triclinic copper metavanadate in #2 / r2SCAN+U / atomic volume: 12.3 A^3/atom
monoclinic Cs2PaF7 in #15 / r2SCAN / net spin moment: 0.00 μB per atom